First-principles data

Task: estimate the optB88-vdW result for a neutral Se vacancy in orthorhombic PdSe2 in Pbca (24-atom cell).
Answer: density of states N(E) averaged over approximately EF ± 0.4 eV 0.631 states/eV per atom

Q: What does r²SCAN give for a Nb_Ta center in Ta2Si in I4/mcm (1 of 16 replaced)?
A: The density of states N(E) averaged over approximately EF ± 0.4 eV is 0.548 states/eV per atom.

Task: estimate the LDA (VWN) result for a Ga_Ge center (site 2 of 2) in Pt3PdGe2Si2 in Pm (with 25% gallium).
Answer: density of states N(E) averaged over approximately EF ± 0.4 eV 0.249 states/eV per atom

Task: estimate the r²SCAN+rVV10 result for a Sn_Ti center (site 2 of 2) in LiTi3S6 in P-3m1 (1 of 9 replaced) (remark: doubtful).
Answer: density of states N(E) averaged over approximately EF ± 0.4 eV 0.338 states/eV per atom

Task: estimate the r²SCAN result for a Sn_i^{0} center in SnSi3 in R-3m (32-atom simulation cell).
Answer: density of states N(E) averaged over approximately EF ± 0.4 eV 0.132 states/eV per atom

Q: What does PBEsol give for Ge substituting for Al (site 6 of 6) in TaNb3Al12 in Pmmm (8.33% Ge)?
A: The density of states N(E) averaged over approximately EF ± 0.4 eV is 0.250 states/eV per atom.

Q: What does LAK give for CaNi4PbSi2 in P-6m2?
A: The density of states N(E) averaged over approximately EF ± 0.4 eV is 0.569 states/eV per atom.

Q: What does PBE give for Cu substituting for Ru (site 2 of 2) in NbRu3 in P4/mmm (under -1.6% of biaxial strain in the (001) plane, 8.33% Cu)?
A: The density of states N(E) averaged over approximately EF ± 0.4 eV is 0.936 states/eV per atom.

Task: estimate the PBEsol result for a Nb_Cr center in B1 CrC (1 of 16 replaced).
Answer: density of states N(E) averaged over approximately EF ± 0.4 eV 0.844 states/eV per atom, spin polarization around the Fermi energy 41.80 %, total magnetization of the cell 19.66 Bohr magnetons and maximum site-projected spin moment 1.427 Bohr magnetons

Task: estimate the PBE result for a H_i^{0} center in BC2As in Pmm2 ((100)-oriented, in-plane biaxial strain of +1%, supercell size 32 atoms) (remark: doubtful).
Answer: density of states N(E) averaged over approximately EF ± 0.4 eV 0.097 states/eV per atom

Task: estimate the PBEsol result for In4Te3 in R-3m (remark: doubtful).
Answer: density of states N(E) averaged over approximately EF ± 0.4 eV 0.439 states/eV per atom

Q: What does PBE give for Cu4SnN4 in P-43m?
A: The density of states N(E) averaged over approximately EF ± 0.4 eV is 0.741 states/eV per atom, the shear modulus (VRH average) is 49.63 GPa, the modulus of elasticity (Hill average) is 132.8 GPa, the c11 is 209.7 GPa, the c12 is 99.99 GPa and the c44 is 46.44 GPa.

Task: estimate the r²SCAN result for Pb substituting for Sn in Hf3Zr2Sn in Pmm2 (25% Pb).
Answer: density of states N(E) averaged over approximately EF ± 0.4 eV 0.834 states/eV per atom

Q: What does PBE give for a Zn_Li center in LiFeAs in P4/nmm (with 25% zinc)?
A: The density of states N(E) averaged over approximately EF ± 0.4 eV is 0.595 states/eV per atom, the total magnetization of the cell is 0.000 Bohr magnetons and the maximum site-projected spin moment is 0.000 Bohr magnetons.

Task: estimate the PBE+U result for a V_Cd^{0} center in rock salt CdO (32-atom simulation cell) (remark: doubtful).
Answer: density of states N(E) averaged over approximately EF ± 0.4 eV 0.328 states/eV per atom

Task: estimate the PBEsol result for VWS4 in P-6m2.
Answer: density of states N(E) averaged over approximately EF ± 0.4 eV 0.317 states/eV per atom, spin polarization around the Fermi energy -16.93 % and maximum site-projected spin moment 0.774 Bohr magnetons